{"compound": "In₂Ga₅As₅Sb₂", "space_group": "#160", "method": "DFT-PBEsol", "formation energy from the elements [eV per atom]": -0.20}
{"compound": "CsTlRuH₆", "space_group": "#216", "method": "DFT-r2SCAN", "formation energy from the elements [eV per atom]": 0.27}
{"compound": "ordered SnSe₀.₇₅S₀.₂₅", "space_group": "#5", "method": "revTPSS", "remark": "doubtful: it includes the strain energy of another functional's geometry", "formation energy from the elements [eV per atom]": -0.34}
{"compound": "C₄Br₆", "space_group": "#12", "method": "HSE06+D3(BJ)", "formation energy from the elements [eV per atom]": 0.28}
{"compound": "Cu₄Al₃", "space_group": "#146", "method": "AM05", "remark": "doubtful: it includes the strain energy of another functional's geometry", "formation energy from the elements [eV per atom]": -0.14}
{"compound": "Mn4GaSi3", "space_group": "R3", "method": "DFT-r2SCAN", "formation energy from the elements [eV per atom]": -0.26}
{"compound": "Ti₂ReS₃Se₃", "space_group": "#8", "method": "rev-vdW-DF2", "remark": "doubtful: it includes the strain energy of another functional's geometry", "formation energy from the elements [eV per atom]": -0.98}
{"compound": "Sc₄Te₃S₄", "space_group": "#12", "method": "DFT-r2SCAN", "formation energy from the elements [eV per atom]": -1.73}
{"compound": "C₄H₄I₂ZnN₂", "space_group": "#74", "method": "rVV10", "formation energy from the elements [eV per atom]": -0.19}
{"compound": "C₅₆H₆₂Ge₂", "space_group": "#2", "method": "r2SCAN+D3(BJ)", "remark": "doubtful: it includes the strain energy of another functional's geometry", "formation energy from the elements [eV per atom]": -0.07}
{"compound": "Ru₄FeAl₃", "space_group": "#123", "method": "mBEEF", "formation energy from the elements [eV per atom]": -0.65}
{"compound": "CdSnZn₂O₄", "space_group": "#44", "method": "mBEEF", "remark": "doubtful: it includes the strain energy of another functional's geometry", "formation energy from the elements [eV per atom]": -1.15}
{"compound": "Sr₃Zr₂Se₇", "space_group": "#139", "method": "PET-OMat-S (machine-learned potential)", "formation energy from the elements [eV per atom]": -1.55}
{"compound": "Sn2CoNi9", "space_group": "P4/mmm", "method": "MACE-MPA-0 (machine-learned potential)", "formation energy from the elements [eV per atom]": -0.10}
{"compound": "IrAgZnGa", "space_group": "#216", "method": "DFT (LDA)", "formation energy from the elements [eV per atom]": -0.14}
{"compound": "AgAlGeS₄", "space_group": "#82", "method": "DFT-PBEsol", "formation energy from the elements [eV per atom]": -0.58}